At the r2SCAN+rVV10 level, Sr2Bi2O2Te3 in C2/m shows an n-type DOS effective mass of 1.3 m₀, an effective conduction band density of states (300 K) of 3.6e+19 cm^-3, an E_CB2 − E_CB1 of 0.82 eV, a mh* of 0.34 m₀, a valence-band density-of-states effective mass of 0.79 m₀ and a VB effective density of states at 300 K of 1.8e+19 cm^-3.

At the DFT (r2SCAN) level, YSeF in P4/nmm shows an n-type DOS effective mass of 0.47 m₀, an effective conduction band density of states (300 K) of 8e+18 cm^-3, an E_CB2 − E_CB1 of 1.30 eV, a mh* of 0.61 m₀, a valence-band density-of-states effective mass of 1.6 m₀ and a VB effective density of states at 300 K of 5.2e+19 cm^-3.

According to DFT (r2SCAN), Ba2PbB6O12 in R-3c has an n-type DOS effective mass of 3.7 m₀, an effective conduction band density of states (300 K) of 1.8e+20 cm^-3, an E_CB2 − E_CB1 of 0.11 eV, a mh* of 3.4 m₀, a valence-band density-of-states effective mass of 3.0 m₀ and a VB effective density of states at 300 K of 1.3e+20 cm^-3.

According to r2SCAN+rVV10, CeAgTeS in R-3m has an n-type DOS effective mass of 5.6 m₀, an effective conduction band density of states (300 K) of 3.3e+20 cm^-3, an energy offset of the next same-spin conduction band of 0.09 eV, an energy distance to the bottom of the conduction band of opposite spin of 0.50 eV, a mh* of 3.9 m₀ and a valence-band density-of-states effective mass of 2.9 m₀.

At the r2SCAN+rVV10 level, C13H12CuN2O8 in P-1 shows an n-type DOS effective mass of 20 m₀, an effective conduction band density of states (300 K) of 2.2e+21 cm^-3, an energy offset of the next same-spin conduction band of 0.56 eV, a valence-band density-of-states effective mass of 18 m₀, a VB effective density of states at 300 K of 2e+21 cm^-3 and a splitting between the top valence band and the next same-spin band of 0.18 eV.

According to r2SCAN+rVV10, KSrSmBr6 in P-31c has an n-type DOS effective mass of 6.9 m₀, an effective conduction band density of states (300 K) of 4.5e+20 cm^-3, an E_CB2 − E_CB1 of 0.00 eV, a mh* of 2.9 m₀, a valence-band density-of-states effective mass of 4.5 m₀ and a VB effective density of states at 300 K of 2.4e+20 cm^-3.

At the DFT (r2SCAN) level, Cs2K2RuO4 in C2/m shows an n-type DOS effective mass of 6.5 m₀, an effective conduction band density of states (300 K) of 4.1e+20 cm^-3, an energy offset of the next same-spin conduction band of 0.67 eV, a mh* of 19 m₀, a valence-band density-of-states effective mass of 13 m₀ and a VB effective density of states at 300 K of 1.1e+21 cm^-3.

According to DFT (r2SCAN), Na2LiAlH6 in Fm-3m has an n-type DOS effective mass of 0.84 m₀, an effective conduction band density of states (300 K) of 1.9e+19 cm^-3, an E_CB2 − E_CB1 of 1.30 eV, a mh* of 0.67 m₀, a valence-band density-of-states effective mass of 1.7 m₀ and a VB effective density of states at 300 K of 5.7e+19 cm^-3.

At the r2SCAN+U level, YAgNiF6 in P-31c shows an n-type DOS effective mass of 0.58 m₀, an effective conduction band density of states (300 K) of 1.1e+19 cm^-3, an energy offset of the next same-spin conduction band of 0.71 eV, a mh* of 22 m₀, a valence-band density-of-states effective mass of 23 m₀ and a VB effective density of states at 300 K of 2.8e+21 cm^-3.

At the r2SCAN+U level, Sr3Ti5O12 in C2/c shows an n-type DOS effective mass of 5.7 m₀, an effective conduction band density of states (300 K) of 3.4e+20 cm^-3, an energy offset of the next same-spin conduction band of 0.00 eV, a mh* of 33 m₀, a valence-band density-of-states effective mass of 11 m₀ and a VB effective density of states at 300 K of 9e+20 cm^-3.

At the r2SCAN+rVV10 level, Rb3HoY2Se6 in C2/m shows an n-type DOS effective mass of 1.3 m₀, an effective conduction band density of states (300 K) of 3.9e+19 cm^-3, an E_CB2 − E_CB1 of 0.32 eV, a mh* of 0.74 m₀, a valence-band density-of-states effective mass of 1.5 m₀ and a VB effective density of states at 300 K of 4.4e+19 cm^-3.

According to r2SCAN+rVV10, Pb3O2(SO4) in P21/m has an n-type DOS effective mass of 2.8 m₀, an effective conduction band density of states (300 K) of 1.2e+20 cm^-3, an E_CB2 − E_CB1 of 0.36 eV, a mh* of 3.0 m₀, a valence-band density-of-states effective mass of 7.4 m₀ and a VB effective density of states at 300 K of 5.1e+20 cm^-3.

According to r2SCAN+U, Mn3CrSn2(PO4)6 in P1 has an n-type DOS effective mass of 6.7 m₀, an effective conduction band density of states (300 K) of 4.4e+20 cm^-3, an energy offset of the next same-spin conduction band of 1.21 eV, a mh* of 20 m₀, a valence-band density-of-states effective mass of 11 m₀ and a VB effective density of states at 300 K of 9.3e+20 cm^-3.

According to DFT (r2SCAN), Re2P5 in P-1 has an n-type DOS effective mass of 3.7 m₀, an effective conduction band density of states (300 K) of 1.8e+20 cm^-3, an E_CB2 − E_CB1 of 0.13 eV, a mh* of 0.89 m₀, a valence-band density-of-states effective mass of 0.86 m₀ and a VB effective density of states at 300 K of 2e+19 cm^-3.

At the r2SCAN+rVV10 level, CeHg3Se2F6 in C2/m shows an n-type DOS effective mass of 20 m₀, an effective conduction band density of states (300 K) of 2.2e+21 cm^-3, an E_CB2 − E_CB1 of 0.05 eV, a mh* of 1.4 m₀, a valence-band density-of-states effective mass of 3.0 m₀ and a VB effective density of states at 300 K of 1.3e+20 cm^-3.

According to r2SCAN+rVV10, C18H24CuN12O10V2 in P-1 has an n-type DOS effective mass of 14 m₀, an effective conduction band density of states (300 K) of 1.3e+21 cm^-3, an energy offset of the next same-spin conduction band of 0.93 eV, an energy distance to the bottom of the conduction band of opposite spin of 0.94 eV, a mh* of 31 m₀ and a valence-band density-of-states effective mass of 7.0 m₀.

At the r2SCAN+rVV10 level, Rb2TmYS4 in P2/m shows an n-type DOS effective mass of 1.2 m₀, an effective conduction band density of states (300 K) of 3.1e+19 cm^-3, an E_CB2 − E_CB1 of 0.01 eV, a mh* of 0.88 m₀, a valence-band density-of-states effective mass of 1.8 m₀ and a VB effective density of states at 300 K of 5.9e+19 cm^-3.

According to DFT (r2SCAN), Li2ScPuSe4 in P2/m has an n-type DOS effective mass of 13 m₀, an effective conduction band density of states (300 K) of 1.2e+21 cm^-3, an energy offset of the next same-spin conduction band of 0.08 eV, an energy distance to the bottom of the conduction band of opposite spin of 0.34 eV, a mh* of 0.58 m₀ and a valence-band density-of-states effective mass of 1.1 m₀.

According to DFT (r2SCAN), YBiSiO5 in Pbca has an n-type DOS effective mass of 1.9 m₀, an effective conduction band density of states (300 K) of 6.6e+19 cm^-3, an E_CB2 − E_CB1 of 0.00 eV, a mh* of 9.2 m₀, a valence-band density-of-states effective mass of 11 m₀ and a VB effective density of states at 300 K of 9.7e+20 cm^-3.

According to r2SCAN+U, CoMnTeO6 in P42nm has an n-type DOS effective mass of 0.40 m₀, an effective conduction band density of states (300 K) of 6.4e+18 cm^-3, an energy offset of the next same-spin conduction band of 0.10 eV, an energy distance to the bottom of the conduction band of opposite spin of 1.15 eV, a mh* of 2.8 m₀ and a valence-band density-of-states effective mass of 5.2 m₀.

According to r2SCAN+rVV10, C17H15BrO3S in P-1 has an n-type DOS effective mass of 9.4 m₀, an effective conduction band density of states (300 K) of 7.3e+20 cm^-3, an E_CB2 − E_CB1 of 0.03 eV, a mh* of 11 m₀, a valence-band density-of-states effective mass of 10 m₀ and a VB effective density of states at 300 K of 7.9e+20 cm^-3.

At the DFT (r2SCAN) level, YVCo2Sb2 in Pmn21 shows an n-type DOS effective mass of 3.9 m₀, an effective conduction band density of states (300 K) of 1.9e+20 cm^-3, an E_CB2 − E_CB1 of 0.00 eV, a mh* of 2.6 m₀, a valence-band density-of-states effective mass of 5.2 m₀ and a VB effective density of states at 300 K of 3e+20 cm^-3.

At the r2SCAN+U+rVV10 level, BaPb2MnBr8 in P2/m shows an n-type DOS effective mass of 1.9 m₀, an effective conduction band density of states (300 K) of 6.4e+19 cm^-3, an energy offset of the next same-spin conduction band of 0.08 eV, a mh* of 1.2 m₀, a valence-band density-of-states effective mass of 1.5 m₀ and a VB effective density of states at 300 K of 4.6e+19 cm^-3.

According to DFT (r2SCAN), Sr(NO3)2 in Fdd2 has an n-type DOS effective mass of 6.1 m₀, an effective conduction band density of states (300 K) of 3.8e+20 cm^-3, an E_CB2 − E_CB1 of 0.00 eV, a mh* of 18 m₀, a valence-band density-of-states effective mass of 17 m₀ and a VB effective density of states at 300 K of 1.8e+21 cm^-3.

According to r2SCAN+U, K2NaFeF6 in Fm-3m has an n-type DOS effective mass of 29 m₀, an effective conduction band density of states (300 K) of 3.8e+21 cm^-3, an energy offset of the next same-spin conduction band of 0.00 eV, a mh* of 10 m₀, a valence-band density-of-states effective mass of 11 m₀ and a VB effective density of states at 300 K of 8.8e+20 cm^-3.

At the r2SCAN+U level, NaLiMnCl6 in P312 shows an n-type DOS effective mass of 5.7 m₀, an effective conduction band density of states (300 K) of 3.4e+20 cm^-3, an energy offset of the next same-spin conduction band of 0.08 eV, an energy distance to the bottom of the conduction band of opposite spin of 1.85 eV, a mh* of 7.9 m₀ and a valence-band density-of-states effective mass of 8.4 m₀.

At the r2SCAN+U level, ZnCrSi4O10 in P4/ncc shows an n-type DOS effective mass of 0.55 m₀, an effective conduction band density of states (300 K) of 1e+19 cm^-3, an energy offset of the next same-spin conduction band of 0.26 eV and a splitting between the top valence band and the next same-spin band of 0.00 eV.

At the DFT (r2SCAN) level, Y3O4Cl in Cmcm shows an n-type DOS effective mass of 0.54 m₀, an effective conduction band density of states (300 K) of 1e+19 cm^-3, an E_CB2 − E_CB1 of 0.48 eV, a mh* of 2.2 m₀, a valence-band density-of-states effective mass of 2.2 m₀ and a VB effective density of states at 300 K of 8.3e+19 cm^-3.

According to DFT (r2SCAN), double perovskite Ba2MgTeO6 has an n-type DOS effective mass of 0.37 m₀, an effective conduction band density of states (300 K) of 5.8e+18 cm^-3, an E_CB2 − E_CB1 of 2.77 eV, a mh* of 2.1 m₀, a valence-band density-of-states effective mass of 7.0 m₀ and a VB effective density of states at 300 K of 4.7e+20 cm^-3.

According to r2SCAN+rVV10, TaOI2Cl in C2/m has an n-type DOS effective mass of 5.7 m₀, an effective conduction band density of states (300 K) of 3.4e+20 cm^-3, an E_CB2 − E_CB1 of 0.17 eV, a mh* of 1.0 m₀, a valence-band density-of-states effective mass of 1.7 m₀ and a VB effective density of states at 300 K of 5.5e+19 cm^-3.

In the lab, Si (phase not stated) shows a hole mass of 0.16 m_e (lowest hole mass). At the DFT (r2SCAN) level, Si in Pbam shows an n-type DOS effective mass of 1.1 m₀, an effective conduction band density of states (300 K) of 2.8e+19 cm^-3, an E_CB2 − E_CB1 of 0.00 eV, a mh* of 0.30 m₀, a valence-band density-of-states effective mass of 0.67 m₀ and a VB effective density of states at 300 K of 1.4e+19 cm^-3.

At the DFT (r2SCAN) level, GdSF in P4/nmm shows an n-type DOS effective mass of 0.51 m₀, an effective conduction band density of states (300 K) of 9.1e+18 cm^-3, an energy offset of the next same-spin conduction band of 0.85 eV, a mh* of 0.74 m₀, a valence-band density-of-states effective mass of 1.9 m₀ and a VB effective density of states at 300 K of 6.7e+19 cm^-3.